Simulation summary

1. Pb4S5Se3 (space group Cm, No. 8): rSCAN (remark: doubtful: it includes the strain energy of another functional's geometry) energy of mixing from PbS2 and PbSe2 in the Fd-3m structure 1.025 meV/atom